Crystal; Space group; Method; Result; experimental value
c-boron nitride; -; PBEsol on HSE06 bands with spin–orbit coupling; "one-third of the trace of the electron mobility tensor at 300 K 1242 cm² V⁻¹ s⁻¹; μ_n (∥ strain plane, avg., 300 K) 1242 cm² V⁻¹ s⁻¹; electron mobility μ_e normal to the strain plane at 300 K 1242 cm² V⁻¹ s⁻¹; μ_h (300 K, directional average) 363.8 cm² V⁻¹ s⁻¹; average μ_h in the strain plane at 300 K 363.8 cm² V⁻¹ s⁻¹; μ_h (300 K, perpendicular to the strained plane) 363.8 cm² V⁻¹ s⁻¹"; electron mobility 200 cm²/(V s) (zincblende, n-type, highest achieved, donor density 6e16 cm-3), hole mobility 500 cm²/(V s) (cubic, 5e+18 carriers per cm³, Hall mobility, p-type)
SrPtAs; P6₃/mmc, hexagonal; r2SCAN; "N(E) within ~0.2 eV of E_F 0.598 states/eV per atom; ħω_p (directional average) 4.786 eV; free-carrier plasma energy in the ab plane 5.780 eV; ħω_p,c 1.373 eV; mean ρ_0 × λ over crystal directions 15.20 10⁻¹⁶ Ω m²; in-plane ρλ product 10.70 10⁻¹⁶ Ω m²"; -